{"compound": "m-HfO2", "system": "As_O, charge +1, on the O site with 3 Hf at 2.04 to 2.14 Å, atom: O with 1 As at 1.98 Å and 3 Hf at 2.09 to 2.21 Å, 2.0 Å from the defect", "method": "r²SCAN ΔSCF", "remark": "such values missed their lab check", "O 1s binding energy shift with respect to the corresponding site in the pristine bulk [eV]": 0.93, "O 1s BE shift referenced to the mean over O sites in the pristine host [eV]": 0.69, "O 1s BE shift due to initial-state effects, relative to the same lattice site in the pristine bulk [eV]": 1.32, "ΔEB(O 1s) due to final-state effects (vs. the same site in the pristine host) [eV]": -0.39}
{"compound": "amorphous In-Ga-Zn oxide (In:Ga:Zn = 1:3:2)", "system": "O atom (of a hydroxyl; neighbours Ga at 1.90 Å (which has 4 O), Ga at 1.96 Å (4 O); H at 0.991 Å; 0.99 Å from the defect) at interstitial H (charge -1; as a hydroxyl; nearest metals Ga at 2.4 Å, Ga at 2.5 Å, Ga at 2.5 Å, Ga at 2.7 Å and In at 3.3 Å)", "method": "HSE06 ΔSCF on r²SCAN geometries", "remark": "a learned potential made the glass; it may ionize in a larger cell; metals trap two of the electrons, and in HSE06 such forms are almost never as stable as charge +1; without the cell's charged background, about 0.2 eV higher per unit of positive charge", "O 1s core-level binding energy shift relative to the O average in the defect-free film [eV]": 1.32}
{"compound": "pristine copper (111) substrate", "system": "O atom (bonded to Mo) of intact adsorbed MoO2Cl2, at a coverage of 1.14/nm²", "method": "RPBE ΔSCF on r²SCAN+rVV10 geometries", "remark": "not checked against measurements; partly dissociated, with a bond stretched by over 18%; at best metastable, as a reacted form is lower", "chemical shift of the oxygen 1s binding energy relative to oxygen bonded to molybdenum in MoO2Cl2 vapour, corrected by adding the work function of the adsorbate-free surface [eV]": -3.78}
{"compound": "amorphous InGaZnO4 with a low mass density of 4.75 g cm⁻³", "system": "O atom (neighbours Ga at 1.85 Å (which has 4 O), In at 2.11 Å (5 O), In at 2.12 Å (6 O)), defect-free quenched configuration #8", "method": "LAK ΔSCF on r²SCAN geometries", "remark": "not checked against measurements; a learned potential made the glass", "O 1s core-level binding energy shift relative to the O average in the defect-free film [eV]": -0.13}